{"compound": "Ca2Au2Al", "space_group": "C2/m", "method": "r2SCAN", "Bader volume averaged over Ca sites [Å³]": 14.9, "Bader volume averaged over Au sites [Å³]": 37.6, "Bader volume averaged over Al sites [Å³]": 12.1}